DFT results

PET-OMat-S+D3(BJ) (machine-learned potential) predicts that In8P2SnAs5 [P2] (far pair) has an interaction energy of the pair (negative for attraction) of 0.051 eV.
r2SCAN+D3(BJ) predicts that MgSc3In2 [P-3m1] has a formation energy of -0.5 eV per atom.
vdW-DF2 predicts that the Cd₂Mg₂S₃Te(112̄0) surface [P3m1, #156] (film thickness 8.4 Å) has an ionization energy of 5.8 eV.
DFT-PBEsol predicts that the Co₄SrGe₆(0 0 1) surface [I4̄2m, #121] (film thickness 12.8 Å) has a surface energy of 1.3 J/m².
PET-MAD-S 1.6 (machine-learned potential) predicts that Ca2RhGeSn [C2/m] has a bulk modulus of 57 GPa.
DFT-r2SCAN gives the (101) surface of RhCoP [P4/nmm] (9.0 Å film) a surface energy of 2.0 J/m².
DFT-r2SCAN predicts that Al₂CoPt₅Pd [Fmm2, #42] has a volume of 14 Å³ per atom.
DFT-r2SCAN gives the NbZrO₄(0 0 1) surface [C2/m, #12] (film thickness 6.4 Å) (remark: doubtful: a missing or small moment may come from starting with too little spin, or none) a surface energy of 1.0 J/m².